DFT results

Sn<sub>3</sub>Sb<sub>2</sub>Se<sub>6</sub> (P-31m), Al replacing Sn (site 2 of 2), site fraction 1/9
functional: DFT-PBEsol
substitution energy E<sub>sub</sub>: -0.06 eV

InCoSb (F-43m), Ni substituting for Co, 1 in 8
functional: AM05
remark: doubtful: it includes the strain energy of another functional's geometry
substitution energy E<sub>sub</sub>: -0.51 eV

Zr7C2N5 (P-1), S substituting for N (site 1 of 3), 1 in 10
functional: r2SCAN+D3(BJ)
remark: doubtful: it includes the strain energy of another functional's geometry
substitution energy E<sub>sub</sub>: 1.81 eV

Pb3O4 (P42/mbc), Se substituting for O (site 2 of 2), 1 in 16
functional: mBEEF
remark: doubtful: it includes the strain energy of another functional's geometry
substitution energy E<sub>sub</sub>: 2.38 eV

Ti3Mn8Ga (P3m1), Hf substituting for Ti (next to 12 Mn and 4 Ti), 1 in 9
functional: DFT-r2SCAN
substitution energy E<sub>sub</sub>: 0.22 eV

Hf<sub>3</sub>NbCN<sub>2</sub> (I4mm), O replacing C, site fraction 1/5
functional: DFT-PBEsol
substitution energy E<sub>sub</sub>: -2.51 eV

ScPS<sub>4</sub>, Ti replacing Sc in a sheet, site fraction 1/6
functional: DFT-HSE06
substitution energy E<sub>sub</sub>: 1.50 eV

TiHf<sub>2</sub>TaSe<sub>8</sub> (C2/m), Te replacing Se (next to 1 Hf and 2 Ta), site fraction 1/24
functional: rVV10
substitution energy E<sub>sub</sub>: 0.76 eV

Ag<sub>3</sub>Br<sub>2</sub>Cl<sub>2</sub> (P-1), S replacing Br, site fraction 1/10
functional: BEEF-vdW
remark: doubtful: it includes the strain energy of another functional's geometry
substitution energy E<sub>sub</sub>: 1.55 eV

Ca2Al2O5 (Ima2), Zr substituting for Al (4-fold site), 1 in 8
functional: DFT-PBEsol
substitution energy E<sub>sub</sub>: 1.88 eV

WAl<sub>5</sub> (C2/c), Hf replacing W, site fraction 1/6
functional: r2SCAN+SOC
remark: doubtful: it includes the strain energy of another functional's geometry
substitution energy E<sub>sub</sub>: -0.34 eV

In3Ga3As5Sb (Pmm2), Zn substituting for In (next to 4 As), 1 in 6
functional: DFT-PBEsol
remark: doubtful
substitution energy E<sub>sub</sub>: 0.34 eV

YCd<sub>2</sub>BiO<sub>6</sub> (R3), W replacing Bi, site fraction 1/4
functional: DFT-HSE06
remark: doubtful: it includes the strain energy of another functional's geometry
substitution energy E<sub>sub</sub>: -4.41 eV

ZnAs<sub>2</sub> (P2<sub>1</sub>/c), Ga replacing Zn (site 1 of 2), site fraction 1/16
functional: r2SCAN+D3(BJ)+SOC
remark: doubtful: it includes the strain energy of another functional's geometry
substitution energy E<sub>sub</sub>: 0.44 eV

HfNi4Au (F-43m), Li substituting for Ni, 1 in 16
functional: DFT-r2SCAN
substitution energy E<sub>sub</sub>: 0.49 eV

BaCu<sub>2</sub>O<sub>2</sub> (I4<sub>1</sub>/amd), Pb replacing Cu, site fraction 1/12
functional: DFT (LDA)
remark: doubtful: it includes the strain energy of another functional's geometry
substitution energy E<sub>sub</sub>: 1.05 eV

In<sub>2</sub>Al<sub>2</sub>NP<sub>3</sub> (Pmm2), Ge replacing P (site 1 of 2), site fraction 1/12
functional: DFT-r2SCAN
substitution energy E<sub>sub</sub>: 2.09 eV

MgTiFe<sub>4</sub> (F-43m), Zn replacing Mg, site fraction 1/4
functional: PET-OMat-S (machine-learned potential)
substitution energy E<sub>sub</sub>: -0.10 eV

Co<sub>2</sub>ZrSi<sub>2</sub> (I4/mmm), Bi replacing Zr, site fraction 1/5
functional: MACE-MPA-0 (machine-learned potential)
substitution energy E<sub>sub</sub>: 4.43 eV

D019 Ni<sub>3</sub>Sn, Fe replacing Sn, site fraction 1/6
functional: DFT (LDA)
remark: doubtful: it includes the strain energy of another functional's geometry
substitution energy E<sub>sub</sub>: 1.40 eV

Ba2InGaO5 (Ima2), Cd substituting for Ga, 1 in 4
functional: WC
remark: doubtful: it includes the strain energy of another functional's geometry
substitution energy E<sub>sub</sub>: 3.84 eV

CaNb<sub>3</sub>O<sub>8</sub> (P1), Zr replacing Nb (site 3 of 3), site fraction 1/9
functional: DFT-HSE06
substitution energy E<sub>sub</sub>: -3.36 eV

MgCd<sub>5</sub>S<sub>4</sub>Te<sub>2</sub> (Cm), Zn replacing Cd (site 3 of 5), site fraction 1/15
functional: DFT-HSE06
substitution energy E<sub>sub</sub>: -0.23 eV

Sc<sub>7</sub>Te (Cmcm), Cl replacing Te, site fraction 1/4
functional: DFT-HSE06
remark: doubtful: it includes the strain energy of another functional's geometry
substitution energy E<sub>sub</sub>: 0.64 eV

YScRhNi (F-43m), Zr substituting for Sc, 1 in 8
functional: DFT-HSE06
substitution energy E<sub>sub</sub>: 0.40 eV

Pt<sub>6</sub>AgIn (P4/mmm), Mg replacing Ag, site fraction 1/4
functional: DFT-HSE06
substitution energy E<sub>sub</sub>: -2.67 eV

tetragonal YSi<sub>2</sub>, Pd replacing Si, site fraction 1/20
functional: DFT (LDA)
remark: doubtful: it includes the strain energy of another functional's geometry
substitution energy E<sub>sub</sub>: -2.29 eV

BeAl<sub>2</sub>SiN<sub>4</sub> (I-42m), Cd replacing Al, site fraction 1/16
functional: DFT-PBEsol
substitution energy E<sub>sub</sub>: 6.19 eV

VTaO<sub>4</sub> (I-4m2), Ti replacing vanadium, site fraction 1/5
functional: DFT-r2SCAN
substitution energy E<sub>sub</sub>: -1.87 eV

SrLaCu<sub>2</sub>Sb<sub>2</sub> (P-3m1), K replacing La, site fraction 1/4
functional: DFT-HSE06
substitution energy E<sub>sub</sub>: 1.96 eV

Ti<sub>3</sub>VC<sub>3</sub> (Cmcm), Hf replacing Ti (site 2 of 2), site fraction 1/12
functional: BEEF-vdW
remark: doubtful: it includes the strain energy of another functional's geometry
substitution energy E<sub>sub</sub>: 0.06 eV

ordered Si<sub>0.5</sub>Ge<sub>0.25</sub>Sn<sub>0.25</sub> (Ama2), C replacing Ge, site fraction 1/8
functional: DFT (LDA)
remark: doubtful: it includes the strain energy of another functional's geometry
substitution energy E<sub>sub</sub>: 1.85 eV